{"formula": "β-Si3N4", "sg": "P63/m", "case": "N-site vacancy complexed with Si on the N site, charge +1, spin 1/2, on the N site with 3 Si at a mean 1.73 Å and the N site with 3 Si at a mean 1.74 Å, about C1 symmetry, nucleus: N with 3 Si at 1.71 to 1.73 Å, 1.73 Å from the atom with the most spin", "xc": "DFT-HSE06", "¹⁴N Fermi contact hyperfine constant [MHz]": 19.5, "dipolar hyperfine coupling T of ¹⁴N (A∥ = A_iso + 2T) [MHz]": 2.46, "¹⁴N quadrupole coupling constant e²qQ/h [MHz]": -2.14, "nuclear quadrupole coupling asymmetry η": 0.07, "atomic spin population (Voronoi partitioning) [electrons]": 0.051, "l = 0 projected spin population in the atom's PAW sphere [electrons]": 0.007}
{"formula": "AlN (aluminum nitride)", "case": "Al-site vacancy complexed with O at the N position, charge -1, spin 1/2, about C1 symmetry, nucleus: N with 3 Al at 1.80 Å, 3.45 Å from the atom with the most spin", "xc": "DFT-HSE06", "¹⁴N Fermi contact hyperfine constant [MHz]": 3.76, "dipolar hyperfine coupling T of ¹⁴N (A∥ = A_iso + 2T) [MHz]": 2.54, "¹⁴N quadrupole coupling constant e²qQ/h [MHz]": -0.34, "nuclear quadrupole coupling asymmetry η": 0.56, "atomic spin population (Voronoi partitioning) [electrons]": 0.048, "l = 0 projected spin population in the atom's PAW sphere [electrons]": 0.002}